First-principles data

compound & system & theory & remark & closest S-Cu approach [angstrom] & Bader charge of the S solute [e] & S solute Voronoi volume [Å^3] \\
\hline
S impurity at an interstitial site in the Σ75 asymmetric GB of fcc Cu, θ = 52.2°, (3 -4 0)/(2 -11 10) & MLIP stability rank 9/62 (rank 1 most stable), solute coverage 1.04 atoms/nm² & r2SCAN meta-GGA & the solute changed the boundary's structure & 2.30 & -0.76 & 12.5 \\